Simulation summary

* InGaAlN3 (I212121, #24): DFT-HSE06 (remark: doubtful: it includes the strain energy of another functional's geometry) configurational energy relative to the ordered Pmm2 structure containing 60% unlike pairs -6.344 meV atom⁻¹